Calculated properties

| compound | space group | case | expt. | theory | remark | result |
|---|---|---|---|---|---|---|
| LiCaGa | P-6m2 | -1.6% biaxial strain in the (0001) plane | - | PET-OMat-S (machine-learned potential) | - | mean atomic volume 23.2 A^3/atom |
| monoclinic Cd3SeTe2 | Cm, no. 8 | +1% axial strain along [001] at fixed cross-section | - | GGA-PBE | - | harmonic average of the effective mass of holes over crystal directions 0.145 m_0 |
| WC-type molybdenum monocarbide | - | - | - | PET-OMAD-S (machine-learned potential) | - | mean atomic volume 10.2 A^3/atom |
| alpha-ytterbium dihydride | - | uniaxially strained by -1% along [100] | - | HSE | 4f levels left out | calculated lowest direct band-gap energy E_dir 4.998 eV |
| trigonal ZrSi3O8 | P3, no. 143 | same cell size and shape as TiSi3O8 | - | GGA-PBE | - | lowest q = 0 optical phonon frequency ν_opt (minus sign if imaginary) -72.70 cm-1; average electronic part of the relative permittivity 2.340; orientationally averaged refractive index in the long-wavelength limit 1.530; Δn (ne − no) -0.009 |
| trigonal Mo2SSeTe2 | P3m1, no. 156 | (0001) in-plane biaxial strain of +1.5%, no out-of-plane cell relaxation | - | HSE06@PBE | doubtful: the step to a band edge, which was taken from another method's bands, may not hold here | calculated lowest direct band-gap energy E_dir 0.807 eV |
| orthorhombic Ti3TaSi4 | Pmmm, no. 47 | - | - | PET-OMAD-S (machine-learned potential) | - | G_Hill 49.56 GPa; E_Hill 133.1 GPa |
| cubic copper | Fm-3m, no. 225 | uniaxially strained by +2% along [111] | - | PW91 | - | electronic density of states at the Fermi level N(EF) 0.296 states/eV per atom; ⟨vF⟩ 11.23 10⁵ m/s; strain energy 2.463 meV atom⁻¹; stress along the uniaxial loading direction (positive for tension) 4.190 GPa |
| thortveitite-type In2Ge2O7 | C2/m | at 15 GPa | In2Ge2O7 (C2/m) at ambient pressure: band gap = 4.43 eV | HSE06@PBE | - | calculated lowest direct band-gap energy E_dir 4.364 eV |
| rhombohedral MgSn7O8 | R3m, no. 160 | - | - | rSCAN | - | electron effective mass m* 0.90 m_0 |
| Hf3Nb3C2N4 | C2/m | C2/m order with 33% unlike pairs | - | revTPSS | - | near-Fermi-level density of states (DOS, window half-width ≈ 0.4 eV) 0.347 states/eV per atom |
| cubic barium metaplumbate | - | - | - | MACE-MPA-0 (machine-learned potential) | - | structural energy difference relative to the Imma form 21.75 meV atom⁻¹ |
| BiSbSe2Te | - | sheet, -2% biaxial strain in its plane | - | SCAN | - | electron affinity χ 4.61 eV |
| monoclinic Al2ScIn3N6 | Cm, no. 8 | same cell size and shape as In3GaAl2N6 | - | GGA-PBE | - | mean distance to the closest neighbouring atom 1.982 Å; Sc-site bond length averaged over the 4 nearest neighbours 2.068 Å |
| orthorhombic NiRuFe2B2 | Fmm2, no. 42 | - | - | GGA-PBE | - | net magnetic moment μ 0.80 μ_B/atom |
| monoclinic AlGaN2 | Cm, no. 8 | - | - | GGA-PBEsol | - | minimum first-shell distance around Ga 1.934 Å; first-shell Ga bond distance (max.) 1.962 Å |
| trigonal Cd3HgS2Se2 | P3m1, no. 156 | - | - | Stillinger-Weber (force field) | - | C44 28.70 GPa; Poisson's ratio (Voigt–Reuss–Hill average) 0.270; vL (polycrystal) 4.092 km s⁻¹; polycrystalline shear wave velocity 2.295 km s⁻¹; elastic Debye temperature θD 255.7 K |
| hexagonal MoWSe4 | P-6m2, no. 187 | biaxial ε∥ = +1.5%, (0001) plane | - | PBE+D3(BJ) | - | lowest q = 0 optical phonon frequency ν_opt (minus sign if imaginary) 27.82 cm-1 |
| orthorhombic PbZrSr2O6 | Pmm2, no. 25 | - | - | GGA-PBEsol | doubtful | harmonic average of the effective mass of holes over crystal directions 1.415 m_0 |
| monoclinic GeSiO4 | C2, no. 5 | biaxial ε∥ = +1%, (010) plane | - | AM05 | - | calculated energy gap 3.86 eV |
| hexagonal dicobalt germanide | P6_3/mmc, no. 194 | pressurized to 16 GPa | - | PW91 | - | near-Fermi-level density of states (DOS, window half-width ≈ 0.2 eV) 0.921 states/eV per atom |
| SbVC2 | - | sheet | - | LDA+U | - | calculated lowest direct band-gap energy E_dir 1.302 eV |
| trigonal Cd4Pb2Se3Te3 | P3m1, no. 156 | - | - | GLLB-SC | - | harmonic average of the effective mass of holes over crystal directions 0.384 m_0 |
| rhombohedral scandium oxide | R3m, no. 160 | +2.4% axial strain along [11-20] at fixed cross-section | - | GGA-PBE | doubtful | electron effective mass m* 0.93 m_0 |